Computed values

beryllium oxide (Pm-3n) | r2SCAN+rVV10 | vertical energy gap from the conduction band edge to the next band up: 2.41 eV | minimum splitting between the top two valence bands near the VBM: 0.00 eV | mh* along the lightest direction: 1.08 m₀ | hole effective mass in the heaviest direction: 1.08 m₀ | absolute VBM offset between spin channels: 0.00 eV | splitting between the top two valence bands at the VBM: 0.00 eV
Pr3Re2O10 (C2/m) | r2SCAN+rVV10 | vertical energy gap from the conduction band edge to the next band up: 0.47 eV | minimum splitting between the top two valence bands near the VBM: 0.86 eV | mh* along the lightest direction: 5.90 m₀ | hole effective mass in the heaviest direction: 31.71 m₀ | absolute VBM offset between spin channels: 0.00 eV | splitting between the top two valence bands at the VBM: 1.06 eV